1. Ca$_2$InRuO$_6$ (C2/m): r²SCAN mean atoms-in-molecules (AIM) basin volume for Ca 12.0 Å3, mean atoms-in-molecules (AIM) basin volume for In 11.1 Å3, mean atoms-in-molecules (AIM) basin volume for Ru 9.7 Å3, mean atoms-in-molecules (AIM) basin volume for O 13.0 Å3
2. Ag$_2$SeF$_6$ (P4$_2$/mnm): r²SCAN mean atoms-in-molecules (AIM) basin volume for Ag 20.6 Å3, mean atoms-in-molecules (AIM) basin volume for Se 9.7 Å3, mean atoms-in-molecules (AIM) basin volume for F 15.3 Å3
3. Ra$_2$CePtO$_6$ (Fm$\bar{3}$m): r²SCAN theoretical direct band gap with SOC 1.32 eV
4. Ac4CuO7 (C2/m): r²SCAN electron m* (∥ b) 0.44 m0, electron effective mass along a 4.6 m0
5. Ti$_2$Fe$_3$Al (P4/mmm): r²SCAN Ti 3d orbital occupancy per atom 2.9, DOS-weighted average of E − E$_F$ over occupied Ti 3d states -1.88 eV, Fe 3d orbital occupancy per atom 7.0, DOS-weighted average of E − E$_F$ over occupied Fe 3d states -1.32 eV, Al 3p orbital occupancy per atom 2.4, DOS-weighted average of E − E$_F$ over occupied Al 3p states -3.35 eV
6. NiPt (P1): r²SCAN Fermi-level DOS including spin-orbit effects 0.91 per eV per atom, atomization energy per atom with SOC 4.93 eV per atom
7. ScPuO$_5$ (C2/c): r²SCAN m$_h$* normal to the bc plane 1.0 m0, effective hole mass parallel to b 9.8 m0, m$_h$* (∥ c) 13 m0
8. Sr2PdIn3 (Cm): r²SCAN volume-normalised absorption cross-section of a small spherical particle in water over 400–700 nm 21 μm²/μm³, volume-normalised absorption cross-section of a small spherical particle in water over 700–1350 nm 5.4 μm²/μm³
9. BaIr$_2$In$_8$ (C2/m): r²SCAN volume-normalised absorption cross-section of a small spherical particle in water over 400–700 nm 14 μm²/μm³, volume-normalised absorption cross-section of a small spherical particle in water over 700–1350 nm 4.4 μm²/μm³
10. LaPdHg (P-62m): r²SCAN (remark: metallic, and in good metals electrons carry most of the heat) electronic heat conductivity λ$_e$ at 300 K by the Wiedemann–Franz–Lorenz law 15 W/(m·K), ratio of bulk to shear moduli (K/G) 3.33, longitudinal sound velocity 3.33 km/s, transverse speed of sound 1.54 km/s, average sound velocity 1.74 km/s, θ$_D$ 180 K, minimum lattice thermal conductivity 0.43 W/(m·K)
11. NbPd$_{14}$In (P4/mmm): r²SCAN volume-normalised absorption cross-section of a small spherical particle in water over 400–700 nm 13 μm²/μm³, volume-normalised absorption cross-section of a small spherical particle in water over 700–1350 nm 3.2 μm²/μm³
12. LaPt$_2$Ga$_5$ (Immm): r²SCAN Ga 4s orbital occupancy per atom 1.1, DOS-weighted average of E − E$_F$ over occupied Ga 4s states -6.94 eV, Ga 4p orbital occupancy per atom 2.1, DOS-weighted average of E − E$_F$ over occupied Ga 4p states -4.05 eV
13. Au$_5$Zn$_4$ (Immm): r²SCAN volume-normalised absorption cross-section of a small spherical particle in water over 400–700 nm 21 μm²/μm³, volume-normalised absorption cross-section of a small spherical particle in water over 700–1350 nm 1.7 μm²/μm³
14. CoNi$_8$Sn$_2$S$_2$ (I$\bar{4}$m2): r²SCAN log-log slope of magnetic moment versus volume 2.46, modulus of hydrostatic compression 141 GPa
15. orthorhombic yttrium gold telluride Y2AuTe (No. 63): r²SCAN+rVV10 energy width ΔE of the hyperbolic window 0.00 eV, mean imaginary part of the interband dielectric function from 800 to 2500 nm 23
16. V$_2$Rh$_3$Ir$_3$ (Pm): r²SCAN average volume per atom 14 Å^3/atom
17. MgZr$_3$Ti$_2$ (P4/mmm): r²SCAN G-modulus 42.8 GPa, modulus of elasticity in tension 109 GPa, Poisson's ratio ν 0.28, density ρ 5.12 g/cc, modulus of hydrostatic compression 82.0 GPa, universal anisotropy index (5G_V/G$_R$ + K$_V$/K$_R$ − 6) 0.54
18. RbOsO3 (P63/mmc): r²SCAN valence-band hole effective mass within the ab plane 12 m0, m$_h$* (∥ c) 0.53 m0
19. K$_2$WOCl$_5$ (I4mm): HSE maximum absolute site-projected moment within W spheres 0.31 μB
20. monoclinic Ca$_2$Nb$_2$O$_7$: r²SCAN shifted to the HSE06 gap static index of refraction (electronic only) 2.09, ε$_{inf}$ 4.36, refractive index at 589 nm 2.14, birefringence Δn at long wavelengths 0.061, Δn(589 nm) 0.066, V-number 28; vs experiment: refractive index = 1.97 (single crystal, least principal value)
21. Sr3FeGe2O9 (P-3m1): r²SCAN+U main component V$_{zz}$ of the EFG tensor at Fe 0.09 ×10²¹ V/m², iron electric field gradient (EFG) asymmetry parameter 0.00, main component V$_{zz}$ of the EFG tensor at Ge -0.33 ×10²¹ V/m², germanium electric field gradient (EFG) asymmetry parameter 0.00, Ge NQCC (absolute value) 1.58 MHz, max. NQR freq. (Ge) 0.263 MHz
22. RbLaMgTe3 (Cmcm): HSE theoretical band gap 2.5 eV
23. rhombohedral cobalt iridium fluoride CoIrF6 (No. 148): r²SCAN+U C$_{11}$ 62.8 GPa, C$_{12}$ 8.0 GPa, C$_{13}$ 35.1 GPa, C$_{33}$ 81.9 GPa, C$_{44}$ 43.8 GPa, C$_{14}$ -20.3 GPa
24. TlBeCrS$_3$ (Cmcm): r²SCAN average volume per atom 20 Å^3/atom